Simulation summary

With r2SCAN+rVV10 with HSE06 band edges, we obtain for cobalt at an interstitial site in cubic zinc telluride (growth conditions chosen to minimise the dopant's formation energy, Co chemical potential 0 eV referenced to the element) (remark: a lower state may be missing; not checked against measurements) an E_form at the VBM (q = +2) of 1.11 eV, an E_form at the VBM (q = +1) of 0.85 eV, an E_form at the VBM (q = 0) of 2.64 eV, an E_form at the VBM (q = -1) of 4.82 eV, an E_form at the VBM (q = -2) of 7.05 eV and a defect formation enthalpy with the Fermi energy at midgap of 2.02 eV.

Calculations on interstitial Cl in BN in F-43m (in the growth that favours it most, with chemical potentials relative to the elements of -1.2 eV for Cl) with r2SCAN with HSE06 band edges (remark: a lower state may be missing; not converged with the cell's size; not checked against measurements) yield an E_form at the VBM (q = -1) of 24.79 eV.

With r2SCAN with HSE06 band edges + a hydrogenic model with r2SCAN's band mass, we obtain for copper at an interstitial site in wurtzite zinc oxide in P6_3mc (growth conditions chosen to minimise the dopant's formation energy, Cu chemical potential 0 eV referenced to the element) (remark: a lower state may be missing; not checked against measurements) an E_form at the VBM (q = 0) of 3.02 eV.

Calculations on Ni on Mo's site in 3R-MoS2 in R3m (in the growth that favours it most, with chemical potentials relative to the elements of -0.71 eV for Ni and -2.27 eV for Mo) with r2SCAN+rVV10 with HSE06 band edges (remark: the defect may not keep this charge in a larger cell; not checked against measurements) yield an E_form at the VBM (q = +2) of 3.49 eV.

With r2SCAN with HSE06 band edges, we obtain for ruthenium at an interstitial site in wurtzite gallium nitride (growth conditions chosen to minimise the dopant's formation energy, Ru chemical potential -0.79 eV referenced to the element) (remark: a lower state may be missing; not checked against measurements) an E_form at the VBM (q = +2) of 4.15 eV, an E_form at the VBM (q = 0) of 9.16 eV, an E_form at the VBM (q = -1) of 12.37 eV and a defect formation enthalpy with the Fermi energy at midgap of 7.36 eV.

Calculations on aluminum at an interstitial site in zincblende indium antimonide in F-43m (growth conditions chosen to minimise the dopant's formation energy, Al chemical potential -0.07 eV referenced to the element) with r2SCAN+rVV10 with HSE06 band edges + a hydrogenic model with r2SCAN's band mass (remark: an unsure finite-size correction; a lower state may be missing; not checked against measurements) yield an E_form at the VBM (q = 0) of 1.79 eV.

Calculations on iridium substituting for aluminum in CuAu-ordered GaAlAs2 (chemically ordered alloy, elemental reservoirs (Δμi = 0 for all species)) with HSE06 (remark: a hybrid suits this metal reservoir poorly; not checked against measurements) yield an E_form at the VBM (q = +2) of 1.87 eV and an E_form at the VBM (q = -1) of 3.80 eV.

Calculations on carbon at an interstitial site in calcium fluoride (CaF2) in Fm-3m (atoms exchanged with reservoirs of the pure elements) with HSE06 (remark: a lower state may be missing; the guest may have taken a host atom's site; not checked against measurements) yield an E_form at the VBM (q = +4) of -6.76 eV.

Calculations on As on O's site in MgO in Fm-3m (with the pure elements as reservoirs) with HSE06 (remark: not checked against measurements) yield an E_form at the VBM (q = -1) of 14.56 eV.

Calculations on interstitial Ar in diamond-cubic Ge in Fd-3m (in the growth that favours it most, with chemical potentials relative to the elements of 0 eV for Ar) with r2SCAN with HSE06 band edges (remark: an unsure finite-size correction; a lower state may be missing; not checked against measurements) yield an E_form at the VBM (q = 0) of 5.18 eV and a defect formation enthalpy with the Fermi energy at midgap of 5.18 eV.

Calculations on nickel substituting for carbon in 3C-silicon carbide in F-43m (under the most favourable growth conditions for the dopant, Δμ_Ni = -0.63 eV and Δμ_C = -0.28 eV relative to the elemental phases) with r2SCAN with HSE06 band edges (remark: not checked against measurements) yield an E_form at the VBM (q = +2) of 1.78 eV, an E_form at the VBM (q = 0) of 5.48 eV and an E_form at the VBM (q = -1) of 8.30 eV.

Calculations on P on O's site in α-TeO2 in P41212 (in the growth that favours it most, with chemical potentials relative to the elements of -4.32 eV for P and -1.58 eV for O) with r2SCAN with HSE06 band edges (remark: not checked against measurements) yield an E_form at the VBM (q = +4) of -2.96 eV, an E_form at the VBM (q = +3) of -0.74 eV, an E_form at the VBM (q = +2) of 1.43 eV, an E_form at the VBM (q = 0) of 7.41 eV and an E_form at the VBM (q = -1) of 9.46 eV.

With r2SCAN with HSE06 band edges, we obtain for vanadium substituting for titanium in rutile titanium dioxide in P4_2/mnm (under the most favourable growth conditions for the dopant, Δμ_V = -3.78 eV and Δμ_Ti = -5.82 eV relative to the elemental phases) (remark: not checked against measurements) an E_form at the VBM (q = +1) of -1.85 eV, an E_form at the VBM (q = 0) of 0.06 eV, an E_form at the VBM (q = -1) of 2.38 eV, an E_form at the VBM (q = -2) of 5.25 eV and a defect formation enthalpy with the Fermi energy at midgap of -0.16 eV.

Calculations on sulfur substituting for selenium in monoclinic arsenic triselenide (at the 4e position coordinated by 2 As atoms, mean bond length 2.41 Å, optimal growth conditions for incorporation, with S and Se chemical potentials of -0.28 and -0.2 eV referenced to the pure elements) with r2SCAN+rVV10 with HSE06 band edges (remark: the defect may not keep this charge in a larger cell; not checked against measurements) yield an E_form at the VBM (q = -1) of 2.14 eV.

Calculations on silver substituting for indium in zincblende indium phosphide in F-43m (under the most favourable growth conditions for the dopant, Δμ_Ag = 0 eV and Δμ_In = -0.65 eV relative to the elemental phases) with r2SCAN+rVV10 with HSE06 band edges + a polaron self-interaction correction (remark: not checked against measurements) yield an E_form at the VBM (q = -1) of 2.52 eV and a defect formation enthalpy with the Fermi energy at midgap of 1.81 eV.

With r2SCAN with HSE06 band edges, we obtain for boron substituting for yttrium in YAG (YAG) in Ia-3d (under the most favourable growth conditions for the dopant, Δμ_B = -5.15 eV and Δμ_Y = -8.43 eV relative to the elemental phases) (remark: not checked against measurements) an E_form at the VBM (q = +2) of 2.77 eV, an E_form at the VBM (q = 0) of 3.67 eV, an E_form at the VBM (q = -1) of 9.57 eV, an E_form at the VBM (q = -2) of 15.48 eV and a defect formation enthalpy with the Fermi energy at midgap of 3.67 eV.

Calculations on ruthenium at an interstitial site in diamond (carbon) (growth conditions chosen to minimise the dopant's formation energy, Ru chemical potential 0 eV referenced to the element) with r2SCAN with HSE06 band edges (remark: a lower state may be missing; an unsure finite-size correction; not checked against measurements) yield an E_form at the VBM (q = +2) of 16.17 eV.

Calculations on arsenic substituting for lanthanum in hexagonal lanthanum oxide in P-3m1 (under the most favourable growth conditions for the dopant, Δμ_As = -0.1 eV and Δμ_La = -5.18 eV relative to the elemental phases) with r2SCAN with HSE06 band edges (remark: not checked against measurements) yield an E_form at the VBM (q = +2) of -3.29 eV, an E_form at the VBM (q = +1) of -0.45 eV, an E_form at the VBM (q = 0) of 1.23 eV and a defect formation enthalpy with the Fermi energy at midgap of 1.23 eV.

With r2SCAN with HSE06 band edges, we obtain for arsenic substituting for oxygen in rutile tin dioxide (under the most favourable growth conditions for the dopant, Δμ_As = -0.01 eV and Δμ_O = -2.73 eV relative to the elemental phases) (remark: not checked against measurements) an E_form at the VBM (q = -1) of 7.76 eV.

Calculations on iridium substituting for zirconium in ferroelectric orthorhombic zirconia (under the most favourable growth conditions for the dopant, Δμ_Ir = -0.66 eV and Δμ_Zr = -8.99 eV relative to the elemental phases) with r2SCAN with HSE06 band edges (remark: not checked against measurements) yield an E_form at the VBM (q = -3) of 12.22 eV and a defect formation enthalpy with the Fermi energy at midgap of 1.77 eV.

Calculations on tin substituting for niobium in B-niobium pentoxide in C2/c (under the most favourable growth conditions for the dopant, Δμ_Sn = -3.41 eV and Δμ_Nb = -7.36 eV relative to the elemental phases) with r2SCAN with HSE06 band edges + a polaron self-interaction correction (remark: not checked against measurements) yield an E_form at the VBM (q = 0) of 2.15 eV.

Calculations on W on Ga's site in zinc-blende GaP in F-43m (in the growth that favours it most, with chemical potentials relative to the elements of -0.43 eV for W and -0.64 eV for Ga) with r2SCAN with HSE06 band edges (remark: not checked against measurements) yield an E_form at the VBM (q = -3) of 9.45 eV and a defect formation enthalpy with the Fermi energy at midgap of 2.82 eV.

With r2SCAN with HSE06 band edges + a polaron self-interaction correction, we obtain for titanium substituting for boron in cubic boron phosphide (under the most favourable growth conditions for the dopant, Δμ_Ti = -2.24 eV and Δμ_B = -0.56 eV relative to the elemental phases) (remark: not converged with the cell's size; not checked against measurements) an E_form at the VBM (q = 0) of 5.70 eV.

Calculations on phosphorus at an interstitial site in cubic dysprosium oxide (atoms exchanged with reservoirs of the pure elements) with HSE06 (remark: a lower state may be missing; an unsure finite-size correction; the guest's 4f shell is frozen; not checked against measurements) yield an E_form at the VBM (q = +5) of -10.07 eV.

With HSE06, we obtain for interstitial B in rhombohedral YOF in R-3m (with the pure elements as reservoirs) (remark: a lower state may be missing; not checked against measurements) an E_form at the VBM (q = -2) of 15.46 eV and an E_form at the VBM (q = -3) of 21.23 eV.

With HSE06, we obtain for Si on O's site in monoclinic HfO2 in P21/c (on the 4e site with 3 Hf + 1 O neighbours at a mean 2.19 Å, with the pure elements as reservoirs) (remark: an unsure finite-size correction; not checked against measurements) an E_form at the VBM (q = +6) of -10.17 eV.

With r2SCAN+rVV10 with HSE06 band edges, we obtain for chlorine substituting for selenium in 2H-molybdenum diselenide (under the most favourable growth conditions for the dopant, Δμ_Cl = -1.8 eV and Δμ_Se = -1.13 eV relative to the elemental phases) (remark: not checked against measurements) an E_form at the VBM (q = +1) of 0.30 eV, an E_form at the VBM (q = -1) of 2.69 eV and a defect formation enthalpy with the Fermi energy at midgap of 1.00 eV.

Calculations on zinc substituting for silicon in low quartz (silica) (under the most favourable growth conditions for the dopant, Δμ_Zn = -2.3 eV and Δμ_Si = -6.86 eV relative to the elemental phases) with r2SCAN with HSE06 band edges (remark: not converged with the cell's size; an unsure finite-size correction; not checked against measurements) yield an E_form at the VBM (q = -2) of 11.05 eV.

With r2SCAN with HSE06 band edges, we obtain for rhodium substituting for indium in c-indium oxide (site 8a, first shell 6 × O at 2.18 Å on average, in the dopant's best-case growth limit, with Rh at -0.32 eV and In at -2.71 eV versus their elemental reference phases) (remark: not checked against measurements) an E_form at the VBM (q = +3) of -2.80 eV, an E_form at the VBM (q = +2) of -2.48 eV, an E_form at the VBM (q = +1) of -1.62 eV, an E_form at the VBM (q = 0) of 0.05 eV and a defect formation enthalpy with the Fermi energy at midgap of -0.32 eV.

With r2SCAN with HSE06 band edges, we obtain for Ge on Sc's site in ScAl7N8 in Cm (an ordered alloy, in the growth that favours it most, with chemical potentials relative to the elements of 0 eV for Ge and -3.33 eV for Sc) (remark: the host itself is unstable; the chemical potentials are unsure; not checked against measurements) an E_form at the VBM (q = +1) of -3.65 eV, an E_form at the VBM (q = -1) of 6.28 eV and a defect formation enthalpy with the Fermi energy at midgap of -0.98 eV.

Calculations on nickel at an interstitial site in InAl7N8 in Cm (ordered alloy, Ni chemical potential of -0.6 eV with respect to elemental nickel) with r2SCAN with HSE06 band edges (remark: a lower state may be missing; an unsure finite-size correction; not checked against measurements) yield an E_form at the VBM (q = +4) of 1.08 eV and an E_form at the VBM (q = +3) of 0.66 eV.

With r2SCAN with HSE06 band edges, we obtain for boron substituting for aluminum in YAl3N4 in Cm (ordered alloy structure, 2a position with 4 bonds to N averaging 1.92 Å in the host, growth conditions minimizing the defect formation energy, μ − μ(element) = -0.43 eV for B and -0.94 eV for Al) (remark: the host itself is unstable; the chemical potentials are unsure; an unsure finite-size correction; not checked against measurements) an E_form at the VBM (q = +4) of -0.82 eV.